First-principles data

crystal  case  functional  ionization potential [eV]
ordered W$_{0.5}$Mo$_{0.5}$S$_2$  free-standing 2D crystal  revPBE  5.74